1. SrCo3Ir4O12 (space group Im-3, #204): PBE+U volume 11.0 Å³/atom
2. β-NaS, +1.5% biaxial strain in the (11-20) plane: SCAN calculated smallest direct gap 1.589 eV
3. Li3Sb (space group Fm-3m, #225), +2.4% biaxial strain in the (111) plane, other dimensions held: PBE hole mass (harmonic mean over directions) 0.280 m_e, energy relative to the unstrained cell 5.317 meV/atom, mean in-plane stress, positive in tension 2.068 GPa
4. TlYCdN2 (space group Pmm2, #25): PBE density of states within about 0.2 eV of the Fermi level 0.043 states/eV per atom
5. ordered Cd0.4Zn0.6S0.6Se0.4 (space group R3m, #160): PET-MAD-S 1.6 (machine-learned potential) lowest optical phonon at the zone centre (negative if imaginary) 29.58 cm⁻¹
6. Na2SeO3 (space group P321, #150), +2.25% biaxial strain in the (0001) plane: PET-OMat-S (machine-learned potential) energy relative to the unstrained cell 4.582 meV/atom, mean in-plane stress, positive in tension 2.050 GPa
7. YSc2In2N5 (space group R3m, #160): PBE lattice constant a 3.329 Å, lattice constant c 39.90 Å, density 6.226 g/cm³, mean distance to the nearest neighbour 2.314 Å
8. ordered In0.5Ga0.5S (space group I222, #23): PBE calculated band gap 0.26 eV
9. ordered Sc0.625In0.375N (space group Pmm2, #25): PET-OMat-S (machine-learned potential) energy of formation -1.10 eV/atom
10. Sr2ZrPbO6 (space group P4mm, #99): SevenNet-0 (machine-learned potential) energy of formation -2.45 eV/atom
11. Zr2HfO6 (space group P-3m1, #164), at 5 GPa: MACE-MPA-0 (machine-learned potential) (remark: without LO-TO splitting) top optical phonon 644 cm-1
12. ordered NbS0.5Se0.5Te (space group P3m1, #156), on the lattice of Re2SSeTe2: rev-vdW-DF2 mean distance to the nearest neighbour 2.653 Å, mean distance from the Nb site to its 6 nearest neighbours 2.664 Å
13. marcasite-type NiAs2: LDA density of states within about 0.2 eV of the Fermi level 0.407 states/eV per atom
14. ordered Hf0.5Zr0.5Se2 (space group Pc, #7): PBE volume 23.3 Å³/atom
15. ordered Hf0.25Ti0.75Si (space group Pmmm, #47), +0.5% biaxial strain in the (001) plane: PBE volume 15.4 Å³/atom
16. 4H-SiC (space group P63mc), -1.2% biaxial strain in the (0001) plane: PBE strain normal to the (0001) plane 0.233 %